First-principles data

With r²SCAN, we obtain for N substituting for C (site 3 of 3) in Hf4NbC5 (space group R-3m) (1 in 20) a density of electronic states g(E) within roughly 0.4 eV on either side of the Fermi level of 0.197 states/eV per atom.
Calculations on V substituting for Ru in Ru2Al3 (space group I4/mmm) (1 in 10) with MACE-MPA-0 (machine-learned potential) yield a substitutional energy of 1.48 eV.